First-principles data

CoSe2, (100) film, about 9 Å thick, with Te for the outermost Se by DFT (r2SCAN) → work function 4.8 eV
orthorhombic Ga3PtSr(100) slab (Cmcm), slab thickness = 9.4 Å by DFT (r2SCAN) → work function 3.9 eV
monoclinic Zn2Pd8Pt(100) slab (C2/m), slab thickness = 6.7 Å by DFT (r2SCAN) → work function 4.6 eV
tetragonal NiTiBaAs2(100) slab (I-4m2), slab thickness = 6.0 Å by r²SCAN+rVV10 → work function 3.7 eV
TiRh8, (110) film, about 11 Å thick ({100} on the underlying cubic axes), with Ru for the outermost Rh by vdW-DF2 → work function 4.8 eV
monoclinic In2Mg(001) slab (C2/c), slab thickness = 13.7 Å by vdW-DF3-opt2 → work function 4.1 eV
Co2Ir2Ru, (0001)-oriented film, slab thickness of about 10 Å, indexed in the ordered cell, Ir atoms nearest the surface replaced with Rh by hybrid DFT (HSE06) (remark: doubtful) → work function 5.1 eV
hexagonal GaScMg(10-10) slab (P63/mmc), slab thickness = 4.1 Å by r²SCAN+SOC → work function 3.4 eV
rhombohedral GaVO2(11-20) slab (R-3m), slab thickness = 8.3 Å by r²SCAN+rVV10 → work function 3.9 eV
tetragonal In2ZnLaMg(100) slab (I-4m2), slab thickness = 6.7 Å by HISS → work function 3.7 eV
monoclinic Ni4Pt5(100) slab (C2/m), slab thickness = 8.0 Å by mBEEF → work function 4.7 eV
orthorhombic Ti5Te(100) slab (Cmmm), slab thickness = 4.0 Å by MVS → work function 3.8 eV
CaScSb (I4/mmm), (100) surface, 8.9 Å film by DFT (r2SCAN) → work function 3.3 eV
tetragonal Co2ZrY(110) slab (P4/mmm), slab thickness = 9.0 Å by r²SCAN-L → work function 3.6 eV
Ga2CoMg, (010)-oriented film, slab thickness of about 7 Å, indexed in the ordered cell, Ga atoms nearest the surface replaced with Sn by DFT (LDA) → work function 4.6 eV
hexagonal Pt2IrY3Mg3(10-10) slab (P-62m), slab thickness = 18.9 Å by DFT (LDA) → work function 2.7 eV
tetragonal Ni3Mn(100) slab (I4/mmm), slab thickness = 7.0 Å by DFT (r2SCAN) (remark: not the ground state) → work function 4.5 eV
iridium monoboride (IrB), (100)-oriented film, roughly 8 Å in thickness, outermost Ir sites occupied by Rh by hybrid DFT (HSE06) → work function 5.1 eV
orthorhombic GaAuNi2(100) slab (Pmma), slab thickness = 8.9 Å by hybrid DFT (HSE06) → work function 4.2 eV
orthorhombic V3AsN(110) slab (Cmcm), slab thickness = 5.9 Å by DFT (r2SCAN) → work function 3.9 eV
monoclinic TiSTe (P2/m), 2D sheet, thickness of 2 layers by rMS-RPBEl → work function 4.9 eV
tetragonal AuScBa(101) slab (P4/nmm), slab thickness = 12.1 Å by hybrid DFT (HSE06) → work function 3.0 eV
tetragonal CrNb2TaN2(100) slab (P4/nmm), slab thickness = 7.6 Å by DFT-PBEsol (remark: doubtful) → work function 3.9 eV
tetragonal SnLa4Se3(100) slab (I4/mmm), slab thickness = 12.3 Å by DFT (r2SCAN) → work function 2.7 eV